According to r2SCAN+rVV10, MoCl5 adsorbed on a full inhibitor layer of benzaldehyde (bound by benzaldehyde → benzaldehyde*; 2.2 per nm²), less one molecule per cell, on TiN (100), bare (1.78 nm² periodic slab model) (remark: not checked against measurements; the inhibitors move aside, over an unknown barrier) has a molecular adsorption energy, E(surface + molecule) − E(surface) − E(molecule) of -5.69 eV. At the rev-vdW-DF2//r2SCAN+rVV10 level, the reaction C8H20NSi* + H2O → SiMe2(nBu)(NMe2) + OH* at a full inhibitor layer of butyl(dimethylamino)dimethylsilane (bound by SiMe2(nBu)(NMe2) → SiC8H20N* + ½ H2; 1.9 per nm²) on Ru(0001) (clean surface) (1.57 nm² periodic slab model) (remark: r2SCAN+rVV10 missed its lab check on layers' densities and losses) shows a surface reaction barrier starting from the adsorbed state of 0.90 eV, a transition-state energy relative to the separated reactants of 0.63 eV, a ΔE, separated reactants → adsorbed products of -0.07 eV, a reaction energy between isolated reactants and isolated products of 0.85 eV and an energy of desorption of the volatile product of 0.92 eV. According to optB88-vdW//r2SCAN+rVV10, the reaction C4H9S* + H* → BuSH at a full inhibitor layer of butanethiol (bound by BuSH + OH* → C4H9S* + H2O; 3.8 per nm²) on OH-terminated monoclinic HfO2(-111) (2.3 terminal and 2.3 bridging OH nm⁻²) (1.31 nm² periodic slab model) (remark: r2SCAN+rVV10 missed its lab check on layers' densities and losses) has a reaction energy with products adsorbed of 0.52 eV, a reaction energy ΔE, products fully separated of 1.94 eV and an energy of desorption of the volatile product of 1.42 eV. According to transition-state theory on r2SCAN+rVV10, tetrakis(ethylmethylamido)hafnium adsorbed on SiO2(101) (α-cristobalite, NH2 coverage 4.9 nm⁻²) (1.63 nm² periodic slab model) (remark: not checked against measurements; the slab has a lower form; the surface is metastable, as it has a lower form) has a base-10 logarithm of the rate constant for desorption of the intact molecule in s⁻¹ at 150 °C of 11.5. At the transition-state theory on optB88-vdW//r2SCAN+rVV10 level, the reaction Hf(MeCp)2Me2 → Hf(MeCp)Me2* + MeCp* (Hf(MeCp)2Me2 = dimethylbis(methylcyclopentadienyl)hafnium) at a full inhibitor layer of acetic acid (bound by AcOH → C2H3O2* + ½ H2; 7.4 per nm²) on W(110) (clean surface) (1.48 nm² periodic slab, gas held at 10 Pa) (remark: not checked against measurements; a surface atom is drawn up, over an unknown barrier; from a constrained structure, not a true saddle; its electronic state is in doubt; the inhibitors move aside, over an unknown barrier; with estimated vibrations) shows a log10 of the forward rate constant from the adsorbed state (s⁻¹) at 250 °C of -75.5. According to rev-vdW-DF2//r2SCAN+rVV10, the reaction Cu(dmap)2 → C10H23CuN2O2* + H* (by C-H scission; Cu(dmap)2 = bis(1-dimethylamino-2-propoxo)copper) on bare Cu(111) (1.48 nm² cell) (remark: r2SCAN+rVV10 missed its lab check on barriers) has a transition-state energy relative to the separated reactants of -1.25 eV.